{"compound": "V6HgGe", "space_group": "Pm-3", "system": "neutral germanium-on-mercury antisite defect (Ge_Hg), periodic cell with 32 atoms", "method": "DFT-PBEsol", "avg. 1NN radial relaxation around the defect (+ outward, − inward) [Å]": -0.073, "maximum change in position of a host atom [Å]": 0.079}
{"compound": "L12 Cu3Pt", "system": "gallium substitutional on copper (GaCu), site fraction 1/24", "method": "DFT-PBE", "substitution energy E_sub [eV]": -1.20}